Simulation summary

gas-phase reaction P(nPr)Cl2 → PCl2 + nPr by CCSD(T)//PBE0-D3(BJ) -> DH_298 (bond dissociation enthalpy) 288.2 kJ/mol
an isolated pair of neutral Si and Ca atoms, lowest electronic state found, head-on collision, by centre-of-mass energy by scalar-relativistic PBE0 (remark: not checked against measurements) -> minimum interatomic separation R_min in a collision at 1000 eV 0.4326 angstrom, minimum interatomic separation R_min in a collision at 3000 eV 0.273 angstrom
Hf4Al3 (space group P6/mmm, no. 191) by r²SCAN+rVV10//rev-vdW-DF2 (remark: not checked against measurements) -> Gibbs formation energy at 200 °C, harmonic phonons -0.430 eV per atom, Gibbs formation energy at 300 °C, harmonic phonons -0.426 eV per atom, Gibbs formation energy at 400 °C, harmonic phonons -0.422 eV per atom
subsurface O interstitial at the Si-terminated Mo3Si(110) surface, 1.5 O atoms/nm², most stable site 2.15 to 4.3 Å deep by BEEF-vdW on rescaled rev-vdW-DF2 geometries (remark: the same calculation in rev-vdW-DF2 missed its lab check on pure metals) -> E_abs(O) relative to gas-phase H2O minus H2 (negative = energetically favorable) 2.61 eV, energy relative to the adsorbed state O* 3.15 eV
the gas-phase abstraction MoO2F2 + CH3 → MoO2F + CH3F by r²SCAN-D4//ωB97X-D3(BJ) (remark: the same calculation in ωB97M-V missed its lab check on transition metals' reaction enthalpies) -> ΔrH(298 K) 120.9 kJ/mol
a free-standing (001) film of 2 cation layers cut from monoclinic (P21/c) Hf0.5Zr0.5O2, Hf and Zr in alternate planes, bare by LDA on r²SCAN+rVV10 geometries (remark: not checked against measurements) -> total energy of the corresponding bulk phase relative to the bulk m-phase (P21/c) 0.3 meV per cation
exchange reaction AlCl3(g) + Si2H6(g) → AlHCl2(g) + SiH3SiH2Cl(g) by ωB97X-D3(BJ) -> activation entropy ΔS‡ at 298 K and 1 bar for the singlet pathway from isolated reactants -155.7 J/(mol K), zero-point vibrational energy contribution to the enthalpy of activation from separated reactants along the singlet path 5.7 kJ/mol
the gas-phase dissociative ionization e⁻ + Zr(NH2) → Zr⁺ + NH2 + 2 e⁻ by B2GP-PLYP-D3(BJ)//ωB97X-D3(BJ) (remark: not checked against measurements; a ground state's spin is unsure; spin-contaminated; an atom's spin-orbit lowering may be too small) -> thermochemical threshold at 0 K 10.45 eV
hydroxylated rutile SnO2(110), with 4.7 terminal OH and 4.7 bridging OH per nm², after adsorbing 6.2 HCl per nm², removal of one surface atom as SnCl4(g), 1.29 nm² cell by HSE06//r²SCAN+rVV10 (remark: not checked against measurements; an upper bound; sensitive to the slab's thickness) -> ΔE_removal at the most favorable site found, with any ligands drawn from the surface 3.93 eV
In-Ga-Zn oxide (amorphous, 4:1:1 metal atomic ratio), Ga atom (bonded to 4 O; 3.63 Å from the defect) at an O vacancy (charge +2; the missing O was bonded to 3 In and 1 Zn; nearest metals In at 2.3 Å, In at 2.4 Å, In at 2.4 Å, Zn at 2.7 Å and Ga at 3.6 Å) by HSE06 on r²SCAN geometries (remark: such values missed their lab check; a learned potential made the glass; includes a lasting rearrangement of the glass) -> ⁷¹Ga NMR quadrupolar coupling parameter C_Q -10.3 MHz
La on the Hf sublattice at the 180° domain boundary on (010) in polar orthorhombic HfO2 (Pca2_1, No. 29), with the tetragonal pattern reversed and the polar layers in register, which is locally Pbca, charge -1, defect at (0, 0, 0) of the non-polar parent's cell, one defect per 53 Å² of wall, wall moving with oxygen crossing the cation plane by HSE06 on r²SCAN+rVV10 geometries (remark: not checked against measurements) -> ΔE‡ for motion of the undefected domain wall, same area of wall 0.930 eV
tetragonal (P42/nmc) ZrO2 with Sn on 18.8% of the cation sites, stress-free, one quasi-random Zr26Sn6O64 cell by HSE06 on r²SCAN+rVV10 geometries (remark: not checked against measurements) -> highest occupied level relative to that of the polar Pca2_1 phase, aligned at the anions -0.13 eV, CBM position referenced to the CBM of the polar Pca21 phase, using anion alignment 0.10 eV
a-Si3N4 with an areal density of 4.3 per nm² for NH2 and 4.3 per nm² for NH, reaction N-H* + Ru(EtCp)2 → N-Ru(EtCp)* + EtCpH (Ru(EtCp)2 = bis(ethylcyclopentadienyl)ruthenium) at a full inhibitor layer of trichloro(propyl)silane (bound by Si(nPr)Cl3 + H* → SiC3H7Cl2* + HCl; 2.6 per nm²), 1.16 nm² cell, gas at 10 Pa by transition-state theory on rev-vdW-DF2//r²SCAN+rVV10 (remark: not checked against measurements; a higher saddle may lie on the way; its edge-sharing tetrahedra may be unusually reactive; one patch of a glass that a learned potential made; the slab has a lower form; with estimated vibrations) -> Arrhenius activation energy for reaction from the adsorbed state (250 °C) 4.01 eV, decadic logarithm of the rate coefficient in s⁻¹ for reaction out of the adsorbed state at 250 °C -25.7, log kb (base 10, backward reaction, s⁻¹) at 250 °C 2.8, log10 of the reactive sticking coefficient at 250 °C -37.2
zinc-blende GaAs, Ga_{As}, charge +1, spin 3/2, about Td symmetry, nucleus: As with 4 Ga at 2.45 Å, 8.03 Å from the atom with the most spin, mean of 12 alike by PBEsol on HSE06 geometries (remark: the ground state is unsure; the isotropic part lacks core polarization; in a test radical the isotropic part was over 25% off the all-electron value) -> isotropic hyperfine coupling to arsenic-75 5.46 MHz, ⁷⁵As dipolar hyperfine coupling A_dip (A∥ = A_iso + 2A_dip) 2.18 MHz
sigma-5 (210)[001] symmetric tilt grain boundary in fcc Ir with Mg impurity, substituting on the most open Ir site, one solute atom per 0.83 nm² by DFT (r2SCAN) (remark: this method missed its lab check) -> solute segregation energy, referenced to a substitutional site in bulk Ir (negative values favour segregation) -0.52 eV
amorphous form of InGaZnO4, In atom (bonded to 6 O; 3.91 Å from the defect) (the higher in coupling of 2 such) at an O vacancy holding one H (charge -1; as H on metal; the missing O was bonded to 2 In and 2 Zn; nearest metals In at 2.0 Å, Zn at 2.0 Å, In at 2.5 Å, Zn at 2.8 Å and Ga at 3.6 Å) by HSE06 on r²SCAN geometries (remark: such values missed their lab check, which had only other elements; a learned potential made the glass; it may ionize in a larger cell; metals trap two of the electrons, and in HSE06 such forms are almost never as stable as charge +1) -> C_Q (e²qQ/h) of ¹¹⁵In 326 MHz
monoclinic HfO2, (v_{O} + Sn_{Hf}) complex, on the O site with 3 Hf neighbours at a mean 2.08 Å, net spin 1 μB at charge +1 and 0 μB at charge 0 by DFT (r2SCAN) (remark: one charge is never the lowest (negative U); such values missed their lab check) -> reorganisation energy λ for q = +1, starting at the q = 0 equilibrium geometry 1.29 eV, S (q = +1, from the q = 0 geometry) 52, effective vibrational quantum ħΩ at charge +1 along the generalized coordinate Q between charge states +1 and 0 21 meV, reorganisation energy λ for q = 0, starting at the q = +1 equilibrium geometry 1.27 eV, S (q = 0, from the q = +1 geometry) 53, effective vibrational quantum ħΩ at charge 0 along the generalized coordinate Q between charge states +1 and 0 20 meV
2H-WSe2, Mn_{W} by hybrid DFT (HSE06) (remark: this method missed its lab check) -> most positive stable charge state 1 e
SiO2 on Si(110), Si dangling bond (backed by three Si, a centre of the Pb family) near the interface, 0.7 Å into the Si from interface 2, total charge 0, reaction: Si• + H2O → Si-OH + H by r²SCAN + transition-state theory with a kT/h prefactor (remark: one path at one site in one model; the bonds that change differ from those named; the released atom ends up bonded, not free; the products have a lower arrangement; not checked against measurements) -> log10 k_−1 (k_−1 in s⁻¹, reverse step, ZPE-corrected) at 125 °C 6.4, log10 k_−1 (k_−1 in s⁻¹, reverse step, ZPE-corrected) at 400 °C 9.3
gaseous Si(OMe)2(OtBu), name: (tert-butoxo)dimethoxosilicon by ωB97X-D3(BJ) -> minimum Si–O distance between central atom and ligand 1.635 angstrom, largest Si–O separation between centre and ligand 1.646 angstrom, smallest ∠(O–Si–O) 107 degrees, maximum O-Si-O angle 110 degrees
the reaction Al(CH3)Br* → AlBr* + CH3* on Al-terminated Al3Ta(110) by harmonic transition-state theory on rev-vdW-DF2 (remark: this method missed its lab check on barriers; the surface itself rearranges; the saddle has no imaginary mode on a rigid slab) -> lg(k_rev/s⁻¹) at 300 °C, site-normalised, unit coverages 11.8
dissociative electron capture by gaseous CF2BrI to give CFBrI + F⁻ by PBE0-D3(BJ)//ωB97X-D3(BJ) (remark: not checked against measurements) -> thermochemical threshold at 0 K 1.41 eV
Ge:ZrO2, tetragonal P42/nmc, 12.5% cation-site substitution, dopants ordered into adjacent cation planes in turn perpendicular to the polar-phase c axis, stress-free, Zr28Ge4O64 cell by DFT (LDA) (remark: the same calculation in r2SCAN+rVV10 missed its lab check) -> direction-averaged clamped-strain static permittivity 29.9, smallest principal static relative permittivity, strain-clamped 22.2, middle eigenvalue of the static dielectric tensor at fixed strain 33.2, largest principal low-frequency dielectric constant, clamped (fixed strain) 34.5
c-Si, (Si_{i} + Sb_{Si}) complex, charge 0, spin 1/2, about Cs symmetry, nucleus: Si with 4 Si at 2.30 to 2.36 Å, 3.69 Å from the atom with the most spin, mean of 2 alike by PBEsol on HSE06 geometries (remark: the isotropic part lacks core polarization) -> Fermi-contact hyperfine coupling a for silicon-29 -34.5 MHz, ²⁹Si anisotropic HFCC A_aniso (A∥ = A_iso + 2A_aniso) -1.82 MHz
In-Ga-Zn oxide (amorphous, 5:1:3 metal atomic ratio), O atom (bonded to 3 In and 1 Zn; 3.37 Å from the defect) at interstitial H (charge -1; as a hydroxyl; nearest metals Zn at 2.7 Å, In at 2.8 Å, In at 2.8 Å, In at 2.8 Å and Zn at 2.9 Å) by LAK on r²SCAN geometries (remark: such values missed their lab check; a learned potential made the glass; it may ionize in a larger cell; metals trap two of the electrons, and in HSE06 such forms are almost never as stable as charge +1; includes a lasting rearrangement of the glass) -> oxygen-17 quadrupolar coupling C_Q 2.66 MHz
LuNiGa (space group Pnma, no. 62), r2SCAN structure, axes b < a < c by DFT (PBEsol) -> areal ballistic conductance for transport normal to the (001) plane 0.392 ×10¹⁵ S/m², areal ballistic conductance for transport normal to the (100) plane 0.549 ×10¹⁵ S/m², areal ballistic conductance for transport normal to the (010) plane 0.593 ×10¹⁵ S/m², areal ballistic conductance for transport normal to the (110) plane 0.606 ×10¹⁵ S/m², areal ballistic conductance for transport normal to the (101) plane 0.505 ×10¹⁵ S/m², areal ballistic conductance for transport normal to the (011) plane 0.551 ×10¹⁵ S/m²
MoO2(NH3)Br2 on Mo/N-terminated β-Mo2N(001) by rev-vdW-DF2 -> Bader charge on the adsorbate (net) -1.36 e, work function shift on adsorption at 1 adsorbate per 1.08 nm² -0.61 eV, highest adsorbate normal-mode frequency (harmonic approximation) 3482 1/cm
a free-standing (101) film of 4 cation layers cut from anatase (I41/amd) TiO2, 2×1 cell, with 2 NH3 taken up on each face per 39 Å² cell by one-shot HSE06 on r²SCAN+rVV10 orbitals and geometries (remark: not checked against measurements; sensitive to the arrangement of H; one-shot gaps come out too wide in this compound; the k-mesh can miss a band edge) -> electron affinity from the bulk CBM, averaged over both surfaces 1.38 eV
amorphous C96H54 (a-C:H, [H] = 36 at.%), reaction C=C + HF → C(F)-CH of one molecule with one C=C bond, at one 1.34 Å bond picked as typical, with the attacked C bonded to 3 C, and the double bond's other C to 1 H and 2 C at angles of 118° and 118° to the bond by r²SCAN on r²SCAN+rVV10 geometries (remark: not checked against measurements; the glass is a bond-switching model) -> reactant complex energy with respect to the isolated molecule and the empty glass 1.17 eV
gaseous HfCl3(NCO), name: trichloro(isocyanato)hafnium by r²SCAN-D4//ωB97X-D3(BJ) (remark: not checked against measurements) -> vertical ionization potential 10.79 eV, adiabatic ionization energy 10.81 eV, vertical electron affinity EA_v 0.57 eV, electron affinity E(optimized neutral) − E(optimized anion) 1.14 eV, vertical detachment energy (VDE) of the anion 2.40 eV
SiO2 on 4H-SiC(0001) and (000-1), C atom (bonded to 1 C at 1.38 Å and 2 Si at 1.84 to 1.87 Å; bonded to the added C; 3.3 Å into the 4H-SiC from the interface at the C face (000-1) of 4H-SiC) at interstitial C (charge 0; 2.4 Å into the 4H-SiC from the interface at the C face (000-1) of 4H-SiC) in a stack by HSE06 ΔSCF (remark: atoms' shifts narrowly missed their lab check; one small model of the interface) -> ΔBE (C 1s, same atom, with defect minus without) 0.35 eV
MoN (space group Pnma, no. 62), Al_{i} by PBEsol on r²SCAN geometries (remark: not checked against measurements; the perfect host can distort, which makes this less sure) -> solution energy of Al relative to bulk Al 6.52 eV